DFT results

Crystal & Space group & Method & Formation energy [eV/atom] \\
\hline
BaAgCu2 & R-3m & HSE & -0.1 \\
SnNiLaGe₂ & I4mm, #107 & GGA-PBEsol & -0.6 \\